Ni₄Pt₃Co (P4/mmm, No. 123)
functional: MACE-MPA-0 (machine-learned potential)
softest optical mode frequency at q = 0 (negative if unstable): 56.85 cm⁻¹

GaAuLaCa (F4̄3m, No. 216)
functional: PBEsol
softest optical mode frequency at q = 0 (negative if unstable): 61.66 cm⁻¹

MgMoNi2C (P4/mmm)
functional: PET-OMat-S (machine-learned potential)
V/N: 12.3 A^3/atom

K₃P (P6₃/mmc, No. 194)
functional: HSE06
calculated electronic band gap: 0.83 eV

LuCsO₂ (P6₃/mmc, No. 194)
functional: r²SCAN
V/N: 17.6 A^3/atom

NiAs-type CuSn (P6₃/mmc, No. 194), sheared by +3% between the [0001] and [112̄0] axes
functional: optB88-vdW
remark: without LO-TO splitting
highest optical phonon frequency at Γ: 193 cm⁻¹

BiY₃O₂S₄ (Cm, No. 8)
functional: r²SCAN
mass per unit volume: 5.295 g/cm^3
⟨dNN⟩: 2.458 angstrom
unit-cell parameter a: 12.51 angstrom
b-axis lattice constant: 5.614 angstrom
lattice constant c: 6.675 angstrom
cell angle beta (conventional cell): 121.7 deg

GaLaCO (R3̄m, No. 166)
functional: PBEsol
hole effective mass (harmonic mean over directions): 0.917 mₑ
Voigt–Reuss–Hill shear modulus: 70.85 GPa
Young's modulus (Voigt–Reuss–Hill average): 180.5 GPa
C11: 224.1 GPa
C12: 80.13 GPa

CaCdSn (P63mc)
functional: r²SCAN
mean density of states in a window of roughly ±0.2 eV centred on EF: 0.080 states/eV per atom

AuPdCa₂ (Fm3̄m, No. 225)
functional: OFR2
mean density of states in a window of roughly ±0.2 eV centred on EF: 0.467 states/eV per atom
avg. Fermi velocity vF: 6.906 10⁵ m/s

Ga₂AsBi (I4̄2d, No. 122)
functional: PET-OMat-S (machine-learned potential)
V/N: 28.3 A^3/atom

AlPt₅Ge (P4/mmm, No. 123)
functional: PET-OMat-S (machine-learned potential)
ΔEf: -0.56 eV/atom